First-principles data

| compound | system | theory | remark | calculated VBM–CBM gap (counting any defect levels) [eV] |
|---|---|---|---|---|
| zinc and molybdenum co-doped zinc blende GaN, 25 at.% Zn and 8.33 at.% Mo on the cation sublattice | fully relaxed, single Ga32Zn12Mo4N48 SQS | PBEsol | the same calculation in HSE06 missed its lab check | 0.45 |